{"compound": "Tl2HfI4Br2", "space_group": "C2/m, no. 12", "method": "r2SCAN+rVV10", "b-axis electron effective mass [m₀]": 0.65, "effective electron mass at 19° to the c direction [m₀]": 1.1, "CB effective mass me* at 19° from the a* direction [m₀]": 6.3}
{"compound": "Zr3ZnN", "space_group": "Cmcm, no. 63", "method": "r2SCAN meta-GGA", "free-carrier plasma energy without interband screening [eV]": 3.29, "minimum principal-axis bare plasma energy ħω_p,min [eV]": 1.85, "lowest plasmon frequency [eV]": 15.74, "−Re(ε)/Im(ε) at a wavelength of 633 nm": 0.01, "solar absorptance at zero transmittance [%]": 47, "visible transmittance T_vis at a film thickness of 10 nm [%]": 27}
{"compound": "Ba6AgIn2N", "space_group": "P21/c, no. 14", "method": "r2SCAN meta-GGA", "calculated band gap in the semiconducting spin channel [eV]": 0.30}
{"compound": "Sc4Ni3", "space_group": "C2/m, no. 12", "method": "r2SCAN meta-GGA", "plasma energy [eV]": 3.23, "rms band velocity at the Fermi level [×10⁵ m/s]": 3.44, "bulk resistivity × electron mean free path [×10⁻¹⁶ Ω m²]": 17.0, "lowest free-carrier plasma energy [eV]": 2.92, "largest principal plasma frequency [eV]": 3.52, "product of resistivity and electron mean free path along the most favourable axis [×10⁻¹⁶ Ω m²]": 14.8}